## barium antimonate (BaSb2O6) [No. 123], biaxially strained by +2% in the (001) plane
revTPSS results
near-Fermi-level density of states (DOS, window half-width ≈ 0.2 eV): 0.241 states/eV per atom

## Al2Pd [No. 189]
LAK results
near-Fermi-level density of states (DOS, window half-width ≈ 0.2 eV): 0.319 states/eV per atom

## PtAgCu6 [P4/mmm]
r2SCAN results
near-Fermi-level density of states (DOS, window half-width ≈ 0.2 eV): 0.251 states/eV per atom

## CaLaZn2 [No. 225]
r2SCAN results
near-Fermi-level density of states (DOS, window half-width ≈ 0.2 eV): 0.686 states/eV per atom
intraband plasma frequency ω_p (isotropic average): 4.635 eV
bulk resistivity × MFP, directional mean: 12.97 10⁻¹⁶ Ω m²